Calculated properties

Within r²SCAN+U, triclinic BaCr2(P2O7)2 in P-1, no. 2 is found to have a square root of the per-axis mean-square displacement (MSD) of Ba at 0 K of 0.041 angstrom, a square root of the per-axis mean-square displacement (MSD) of Cr at 0 K of 0.036 angstrom, a square root of the per-axis mean-square displacement (MSD) of P at 0 K of 0.039 angstrom and a square root of the per-axis mean-square displacement (MSD) of O at 0 K of 0.056 angstrom. Within r²SCAN, tetragonal LiPN2 in I-42d, no. 122 (remark: signs depend on the cell's orientation) is found to have a frequency-doubling coefficient d14 of 3.09 pm/V. Within r²SCAN, trigonal CaBi2O6 in P-31m, no. 162 is found to have a phonon free energy at 50 K of 60 meV atom⁻¹, a phonon free energy at 100 K of 58 meV atom⁻¹, a phonon free energy at 200 K of 47 meV atom⁻¹, a phonon free energy at 298 K of 29 meV atom⁻¹, a phonon free energy at 600 K of -66 meV atom⁻¹ and a phonon free energy at 1000 K of -247 meV atom⁻¹. Within HSE06+SOC, conduction-band electrons in monoclinic Zn2TeS in Cm, no. 8 is found to have a thermoelectric power (TEP) at room temperature with doping of 1e+18 per cubic centimetre of -264 uV/K, a thermoelectric power (TEP) at room temperature with doping of 1e+19 per cubic centimetre of -101 uV/K and a thermoelectric power (TEP) at room temperature with doping of 1e+20 per cubic centimetre of -28 uV/K. Within r²SCAN+U, trigonal RbAg2FeV2O8 in P-3, no. 147 is found to have a constant-volume specific heat capacity at 298 K of 0.469 J/g·K. Within r²SCAN, hexagonal niobium digermanide (NbGe2) in P6_422, no. 181 is found to have a square root of the per-axis mean-square displacement (MSD) of Nb at 0 K of 0.033 angstrom and a square root of the per-axis mean-square displacement (MSD) of Ge at 0 K of 0.038 angstrom. Within r²SCAN, rhombohedral NdOF in R-3m (at 600 K) is found to have a wavenumber below which modes carry 50% of the heat in a polycrystal with 100 nm grains of 90 cm^-1 and a wavenumber below which modes carry 90% of the heat in a polycrystal with 100 nm grains of 214 cm^-1. Within HSE06+SOC, free holes in chalcopyrite BeSnAs2 is found to have a thermoelectric power (TEP) at room temperature with doping of 1e+18 per cubic centimetre of 376 uV/K, a thermoelectric power (TEP) at room temperature with doping of 1e+19 per cubic centimetre of 210 uV/K, a thermoelectric power (TEP) at room temperature with doping of 1e+20 per cubic centimetre of 94 uV/K and a thermoelectric power (TEP) at room temperature with doping of 1e+21 per cubic centimetre of 34 uV/K. orthorhombic ZnMn3F8 in C222, no. 21 (at a temperature of 300 K) was studied in r²SCAN+U, where its lattice thermal conductivity κ_L equals 3.0 W/m-K, its lattice contribution to thermal conductivity in the isotopically pure limit equals 3.0 W/m-K, its lattice thermal conductivity including grain-boundary scattering (100 nm grains) equals 2.6 W/m-K, its lattice heat diffusivity equals 1.2 mm²/s, its volumetric heat capacity at constant volume equals 2.49 MJ/(m³ K) and its mode-heat-capacity-weighted average anharmonic linewidth as a percentage of frequency equals 4.6. Within r²SCAN+SOC, conduction-band electrons in rhombohedral Zn3GaRhO6 in R3m, no. 160 (remark: The undoped crystal's own electrons and holes change the coefficient by 10 μV/K or more up to 10¹⁸ per cm³ at 900 K, and the second set's often at heavier doping and lower temperature too. Those values hang on the gap, and on giving electrons and holes the same relaxation time. r2SCAN usually makes a gap too narrow. HSE06 gives these bands a gap of 2.30 eV) is found to have a thermoelectric power (TEP) at room temperature with doping of 1e+18 per cubic centimetre of -355 uV/K, a thermoelectric power (TEP) at room temperature with doping of 1e+19 per cubic centimetre of -170 uV/K and a thermoelectric power (TEP) at room temperature with doping of 1e+20 per cubic centimetre of -49 uV/K. jeremejevite Al6(BO3)5F3 (at a temperature of 600 K) was studied in r²SCAN, where its wavenumber below which modes carry 50% of the heat in a polycrystal with 100 nm grains equals 130 cm^-1 and its wavenumber below which modes carry 90% of the heat in a polycrystal with 100 nm grains equals 337 cm^-1. monoclinic K2SmP2S7 in C2, no. 5 was studied in r²SCAN+rVV10 and r²SCAN, where its Raman shift Δν̃ of the most intense peak equals 427 cm^-1, its integrated intensity of the strongest Raman line as a percentage of the total equals 16, its differential Raman cross section per unit volume of the strongest line equals 350 ×10⁻⁹ per cm per sr, its total Raman scattering efficiency S equals 2100 ×10⁻⁹ per cm per sr and its orientationally averaged clamped-ion permittivity equals 4.11.